Calculated properties

DFT (r2SCAN) run on Sc₂NbSb (space group Ama2, orthorhombic) finished: V/N = 20.9 Å3/atom
DFT (LDA) run on C6H12N2O4 (space group P-1), at 2 GPa finished: computed band gap Eg = 3.02 eV
DFT (r2SCAN) run on BaPb₅O₆ (space group C2/m, monoclinic) finished: electron band mass = 0.28 m0
EAM (force field) run on Ti₄CuAl (space group P4/mmm, tetragonal), -0.75% biaxial strain in the (110) plane finished: V/N = 16.6 Å3/atom
WC run on RbSbV₂O₆ (space group I4̄2m, tetragonal), at 6 GPa finished: density of states within about 0.2 eV of the Fermi energy = 0.399 states/eV per atom, spin polarization near EF = 65.72 %, highest spin magnetic moment among all atomic sites = 0.953 μ_B
DFT (r2SCAN) run on CuCo₅Ge₃ (space group P6₃/mcm, hexagonal) finished: magnetization M = 0.46 Bohr magnetons per atom
AM05 run on Ru3PtPdNi7 (space group Pmmm) finished: density of states within about 0.4 eV of the Fermi energy = 1.760 states/eV per atom
optB86b-vdW run on cesium hexafluoroaurate (CsAuF₆) (space group R3̄, rhombohedral) (remark: doubtful) finished: harmonic average of the effective mass of holes over crystal directions = 6.208 m0
DFT (LDA) run on Mn5Ta (space group P-62m) finished: magnetization M = 2.39 Bohr magnetons per atom
DFT (LDA) run on U₂CoPtGa (space group Pmc2₁, orthorhombic) finished: magnetization M = 0.00 Bohr magnetons per atom
PBEsol+D3(BJ) run on Ca₂Al₂Se₅ (space group P3̄m1, trigonal) finished: harmonic average of the effective mass of holes over crystal directions = 0.520 m0
DFT (r2SCAN) run on Pb₂Hg₄SSe₅ (space group P3m1, trigonal) finished: length of lattice vector a = 4.362 Å, unit-cell parameter c = 23.20 Å, crystallographic density Dx = 7.137 g/cm3, average nearest-neighbour interatomic distance = 2.716 Å